Computed values

According to r²SCAN, a vacancy of O in HfSiO4 (I41/amd) (in its lowest form at each charge) (remark: not checked against measurements) has an algebraically smallest eigenvalue of P_ij, the elastic dipole tensor, in the +2 charge state with E_F at the valence-band edge (positive if the crystal expands) of -5.0 eV, an intermediate principal component of the defect elastic dipole in charge state +2, Fermi energy at the valence-band maximum, positive for a defect that expands the host of 1.5 eV and a largest elastic dipole eigenvalue at charge +2, Fermi energy at the valence-band maximum (positive if the lattice expands) of 11.6 eV.
At the LAK on r2SCAN geometries level, a Zn atom (neighbours O at 1.91, 1.98 and 2.05 Å; nearest metal In at 3.00 Å; 2.16 Å from the defect) at an O vacancy holding one H (charge 0; as H on metal; the missing O was bonded to 1 In and 2 Zn; nearest metals In at 1.6 Å, Zn at 2.2 Å, Zn at 2.4 Å, Zn at 3.1 Å and Ga at 3.4 Å) in amorphous In-Ga-Zn oxide (In:Ga:Zn = 1:1:2) (remark: a learned potential made the glass; it may ionize in a larger cell; this form is never the stable one in HSE06) shows an integrated s spin density within the atom's PAW sphere of 0.019 electrons, an α minus β p-electron population in the atom's PAW sphere of 0.021 electrons and a net spin of d character in the atom's projector augmented-wave sphere of 0.012 electrons.
At the transition-state theory with Eckart tunneling on PW6B95-D3(BJ)//ωB97X-D3(BJ) level, the gas-phase oxidative addition RhCp(CO) + CH4 → RhH(CH3)Cp(CO) (remark: the same calculation in ωB97M-V missed its lab check on rates; overstated, as the saddle lies below the reactants; may be far slower at low pressure) shows a log10 k_HPL at 100 °C (k in cm³/molecule/s) of -11.2, a log10 k_HPL at 200 °C (k in cm³/molecule/s) of -11.6, a log10 k_HPL at 300 °C (k in cm³/molecule/s) of -11.8 and a log10 k_HPL at 400 °C (k in cm³/molecule/s) of -11.9.
According to ωB97M-V//ωB97X-D3(BJ), the gas-phase dissociative ionization e⁻ + MeCH=NH → CH3CHN⁺ (rearranged) + H + 2 e⁻ (parent molecule: ethanimine) has a thermochemical reaction threshold ΔE(0 K) of 10.20 eV.
At the optB88-vdW//rev-vdW-DF2 level, Al(CH3CH(CH2)CH3)2(CH3CH(CH3)O) adsorbed on Al-terminated γ-TiAl(110) (remark: the same calculation in rev-vdW-DF2 missed its lab check on binding energies; some starts fell apart, so it may be short-lived) shows an adsorption free energy in the harmonic approximation at 200 °C and 10 Pa of -0.59 eV, an adsorption free energy in the harmonic approximation at 300 °C and 10 Pa of -0.27 eV and an adsorption free energy in the harmonic approximation at 400 °C and 10 Pa of 0.05 eV.
At the PBEsol + dilute-defect thermodynamics with r2SCAN vibrations level, an Os interstitial in AlOs (Pm-3m) (lowest-energy non-dumbbell interstitial found, in an open site) (remark: not checked against measurements; uses lower magnetic states in which it wasn't relaxed) shows a log10 of the equilibrium defect concentration per lattice site at 400 °C in the stoichiometric crystal of -43.3, a log10 of the equilibrium defect site fraction (per lattice site) at 400 °C, 0.2 at.% Al excess of -45.5 and a log10 of the equilibrium defect site fraction (per lattice site) at 400 °C, 0.2 at.% Os excess of -41.0.
At the RPBE on r2SCAN+rVV10 geometries level, a shorted metal/GaN/metal structure ((0001)-oriented wurtzite film, Re(0001) electrodes) (8 cation planes thick, hcp Re strained to fit the film, abrupt single-domain model) (remark: the same calculation in HSE06 missed its lab check; a band edge may be pinned at the Fermi level; in GaN, electron barriers came out too high and hole barriers too low) shows an n-type Schottky barrier with polarisation pointing away from the interface of 0.15 eV, an electron barrier height for polarization directed toward the interface of 1.04 eV, a p-type Schottky barrier with polarisation pointing away from the interface of 1.84 eV and a hole barrier height for polarization directed toward the interface of 0.95 eV.
According to transition-state theory on optB88-vdW//r2SCAN+rVV10, the reaction IMe → C5H7N2* + H* (by C-H scission; IMe = 1,3-dimethylimidazol-2-ylidene) on Mo (110), bare (at a gas pressure of 10 Pa, in a 1.12 nm² simulation cell) (remark: r2SCAN+rVV10 missed its lab check on sticking probabilities) has an Arrhenius activation energy of the reaction from the adsorbed state at 250 °C of 0.84 eV, a log10 k_fwd (k_fwd in s⁻¹, adsorbed reactant) at 250 °C of 4.6, a log10(k_rev/s⁻¹) at 250 °C of 1.5 and a decadic logarithm of the reaction probability per incident molecule at 250 °C of 0.0.